Simulation summary

Task: estimate the rev-vdW-DF2 result for palladium diselenide (space group P-3m1) (keeping the PdTe2 lattice).
Answer: average nearest-neighbor distance 2.626 angstrom and average nearest-neighbor distance at the 3-coordinate Se site 2.626 angstrom

Q: What does PBE give for AlGaInP3 (space group P3m1) (uniaxial [1-100] strain of -2.25%, laterally clamped)?
A: The average nearest-neighbor distance is 2.392 angstrom, the minimum distance from P to its nearest neighbors is 2.363 angstrom and the longest P–neighbour distance in the first coordination sphere is 2.563 angstrom.